| Crystal | Symmetry | System | Method | Remark | Result |
|---|---|---|---|---|---|
| In4N2PAs | R3m | C substituting for N (site 2 of 2), 1 in 8 | HSE06 | - | density of states within about 0.4 eV of the Fermi level 0.082 states/eV per atom |
| AlB2-type VB2 | P6/mmm | N substituting for B, 1 in 16 | r²SCAN | - | density of states within about 0.4 eV of the Fermi level 0.487 states/eV per atom |
| Ca2IrNi4Sb3 | C222 | germanium at the antimony position (4-fold site), 1 in 9 | r²SCAN+SOC | - | density of states within about 0.4 eV of the Fermi level 0.787 states/eV per atom |
| TaMoS4 | R3m | - | vdW-DF3-opt1 | - | density of states within about 0.4 eV of the Fermi level 0.348 states/eV per atom |
| La2Pt3AgSi4 | P-4m2 | - | vdW-DF3-opt2 | - | density of states within about 0.4 eV of the Fermi level 0.436 states/eV per atom |
| Ge2C | I41/amd | neutral O interstitial, 30-atom cell | HSE06 | - | density of states within about 0.4 eV of the Fermi level 0.042 states/eV per atom |
| ZrCuSn | P31m | neutral antisite copper on the zirconium sublattice, 27-atom cell | HSE06 | - | density of states within about 0.4 eV of the Fermi level 0.324 states/eV per atom |
| Mn5O8 | R-3m | neutral Mn vacancy (site 1 of 3), 26-atom cell | PBEsol | - | density of states within about 0.4 eV of the Fermi level 0.439 states/eV per atom; spin polarisation near the Fermi level -88.25 %; net spin moment of the cell 27 μB; largest spin moment on one atom 4.000 μB |
| Mg5RhAg | P4/mmm | lead at the silver position, 1 in 4 | AM05 | - | density of states within about 0.4 eV of the Fermi level 0.403 states/eV per atom |
| Ti3CrN4 | Pmmm | manganese at the titanium position (site 2 of 2), 1 in 12 | r²SCAN | - | density of states within about 0.4 eV of the Fermi level 0.361 states/eV per atom; spin polarisation near the Fermi level -7.50 %; net spin moment of the cell 13.11 μB; largest spin moment on one atom 3.816 μB |
| La5Pd2Ga | Fmmm | - | HISS | - | density of states within about 0.4 eV of the Fermi level 0.786 states/eV per atom |
| Ca2GaAl2 | C2/m | Zn substituting for Ga, 1 in 6 | AM05 | - | density of states within about 0.4 eV of the Fermi level 0.497 states/eV per atom |
| TiNb3Al12 | Im-3m | - | PBEsol | - | density of states within about 0.4 eV of the Fermi level 0.568 states/eV per atom; energy of mixing from TiAl3 and NbAl3 in the Pm-3m structure -0.082 meV/atom |
| TaMo3S7Te | P3m1 | neutral molybdenum vacancy (site 1 of 3), 36-atom cell | optB88-vdW | - | density of states within about 0.4 eV of the Fermi level 0.347 states/eV per atom |
| Ta3Mn7FeAl | P3m1 | neutral antisite aluminum on the tantalum sublattice (next to 3 Al, 3 Fe, 9 Mn and 1 Ta), 36-atom cell | PBEsol | - | density of states within about 0.4 eV of the Fermi level 1.175 states/eV per atom; spin polarisation near the Fermi level 0.98 %; net spin moment of the cell 4.795 μB; largest spin moment on one atom 0.714 μB |
| Y5Rh2Au | Fmmm | indium at the gold position, 1 in 4 | r²SCAN+SOC | - | density of states within about 0.4 eV of the Fermi level 0.821 states/eV per atom |
| L12-ordered CrPt3 | - | germanium at the platinum position, 4.17% Ge | TASK | - | density of states within about 0.4 eV of the Fermi level 0.974 states/eV per atom; spin polarisation near the Fermi level 53.25 %; net spin moment of the cell 26.47 μB; largest spin moment on one atom 3.581 μB |
| Rb2NbCl6 | Fm-3m | tantalum at the niobium position, 1 in 4 | r²SCAN+D3(BJ) | - | density of states within about 0.4 eV of the Fermi level 0.772 states/eV per atom |
| VPt3 | Pm-3m | chromium at the platinum position, 1 in 24 | PBEsol | doubtful | density of states within about 0.4 eV of the Fermi level 1.019 states/eV per atom; spin polarisation near the Fermi level 59.28 %; net spin moment of the cell 7.695 μB; largest spin moment on one atom 2.069 μB |
| Hf6CuZn5 | C2/m | gold at the zinc position (site 1 of 3), 1 in 10 | LDA | - | density of states within about 0.4 eV of the Fermi level 0.694 states/eV per atom |
| SnSbTe3 | P-1 | neutral Sb-on-Sn antisite, 30-atom cell | HSE06 | - | density of states within about 0.4 eV of the Fermi level 0.342 states/eV per atom |
| Mg5In6Ga | Immm | - | HSE06 | - | density of states within about 0.4 eV of the Fermi level 0.353 states/eV per atom |
| HgSnSe | Cmme | neutral tin vacancy, 24-atom cell | r²SCAN+rVV10 | - | density of states within about 0.4 eV of the Fermi level 0.259 states/eV per atom |
| Ti2W2Ru6CoNi5 | I-42m | - | r²SCAN | - | density of states within about 0.4 eV of the Fermi level 0.840 states/eV per atom; energy of mixing from TiWRu3Co3 and TiWRu3Ni3 in the P-4m2 structure -0.220 meV/atom |